| formula | method | remark | result | experiment |
|---|---|---|---|---|
| InAs/In0.5Al0.1875Ga0.3125As0.8125Sb0.1875 heterojunction, strained to InAs (001) | HSE06 with spin–orbit coupling | - | conduction band offset of the second layer with respect to the first layer 0.332 eV; valence band offset of the first layer with respect to the second layer -0.158 eV; theoretical band gap E_g of the first layer 0.300 eV; theoretical band gap E_g of the second layer 0.473 eV | - |
| L12 HfIr3 (110)/cubic La2Hf2O7 (110) interface | r2SCAN+rVV10 | this method failed a lab check: work of separation | work of separation W_sep 1.52 J/m² | - |
| P-3m1 Sm2O2S(01-11) on P42/ncm AuI(001) | r2SCAN+rVV10 with HSE06 band edges | 4f levels left out | valence band offset of the film with respect to the substrate -0.744 eV; conduction band offset of the film with respect to the substrate 1.09 eV | - |
| Au on CdSe(10-10) | r2SCAN with HSE06 band edges | this method failed a lab check: a barrier's change between two contacts on one III–V crystal; this method failed a lab check: a barrier's change between two nitrides or other such compounds on Si or Ge | electron Schottky barrier 0.514 eV; hole Schottky barrier 0.901 eV | Au on CdSe: Schottky barrier for electrons = 0.49 eV (298 K, vacuum-cleaved surface, photoresponse) |